Simulation summary

With DFT (r2SCAN), we obtain for a Ga atom (bonded to 5 O; 3.78 Å from the defect) at an O vacancy (charge +2; the missing O was bonded to 2 Ga and 1 Zn; nearest metals Ga at 1.6 Å, Ga at 2.4 Å, Zn at 2.8 Å, Ga at 3.4 Å and Ga at 3.6 Å) in amorphous gallium-zinc oxide (5:1 Ga:Zn) (remark: not checked against measurements; a learned potential made the glass; without the cell's charged background, about 0.2 eV higher per unit of positive charge; with the core hole its sign may differ) a Ga 1s XPS binding energy shift (initial-state approximation) referenced to the mean of all Ga sites in the defect-free film of 0.30 eV and a defect-induced initial-state shift in the Ga 1s binding energy of the same atom of 0.25 eV.
With rev-vdW-DF2//r2SCAN+rVV10, we obtain for the N2O/GaAs(110) adsorption system with a bare substrate (coverage 0.74 per nm², reacted: split into N2 (unbound) and O (on Ga), 1 N-O bond opened) (remark: the same calculation in r2SCAN+rVV10 missed its lab check; other products may be lower) a reactive adsorption energy from the gas (negative if exothermic) of -2.42 eV.
With r2SCAN ΔSCF on r2SCAN+rVV10 geometries, we obtain for an F atom (in CHF2; bonded to C; accepting an H bond from O; one of 2 alike) of reacted CF2 (turned into CHF2 (with H from the slab, on O)) on TiN(111), with a full layer of O in the places of the next N, and H on one O in three (coverage 1.08 per nm²) (remark: not checked against measurements; an idealized termination; other products may be lower; the hole is probably overscreened in this small cell) a BE(F 1s) + Φ(adsorbate-free surface) − BE(F 1s, F bonded to C in CF2 gas) of -4.00 eV and an electronic relaxation part of the work-function-corrected fluorine 1s XPS shift vs. F attached to C in CF2 vapour (Φ of the adsorbate-free surface added) of -2.20 eV.
Calculations on Ta_2 adsorbed on pristine rutile TiO2(110) (lowest-energy isomer identified, without surface reaction) with r2SCAN+rVV10 (remark: this method missed its lab check; rests on an intact structure that is metastable against reacting with the surface; depends on the slab's thickness) yield a binding energy per atom relative to isolated adatoms (positive = bound) of 0.88 eV, a detachment energy of one atom to an isolated adatom of 1.75 eV, an energy per metal atom referenced to the bulk phase of the metal of 1.92 eV and an average energy per atom needed to remove all atoms of the cluster from the surface to vacuum as free atoms of 6.38 eV.